First-principles data

Task: estimate the transition-state theory on r2SCAN+rVV10 (no better than guessing on published processes) result for the initial uptake of tetrakis(dimethylamido)hafnium after the inhibitor 2,2,6,6-tetramethyl-3,5-heptanedione (enol) (100 Pa; a full layer wherever it stays) on bare W(110) versus amorphous Si₃N₄ with 4.3 NH₂ and 4.3 NH per nm² (precursor pressure at the surface 10 Pa) (remark: this method missed its lab check on sticking probabilities; first steps on ideal surfaces, not a film's selectivity; one patch of a glass that a learned potential made; the slab has a lower form; this approach missed its lab check on selectivity; uptake on W(110) may be too high).
Answer: decadic logarithm of the uptake rate ratio r(W(110))/r(Si₃N₄) at 150 °C -11.2, decadic logarithm of the uptake rate ratio r(W(110))/r(Si₃N₄) at 250 °C -9.5 and decadic logarithm of the uptake rate ratio r(W(110))/r(Si₃N₄) at 350 °C -8.0